Computed values

amorphous HfO₂ surface bearing 6.7 OH groups per nm², reaction O-H* + Hf(MeCp)2Me2 → O-Hf(MeCp)2Me* + CH4 (Hf(MeCp)2Me2 = dimethylbis(methylcyclopentadienyl)hafnium), 10 Pa gas pressure, 1.19 nm² cell; transition-state theory on ωB97M-V//r2SCAN+rVV10 (remark: not checked against measurements; one patch of a glass that a learned potential made); k_B T² d ln k_des/dT for the gaseous product at 250 °C: 0.20 eV; log10 of the desorption rate constant of the gaseous product in s⁻¹ at 250 °C: 11.0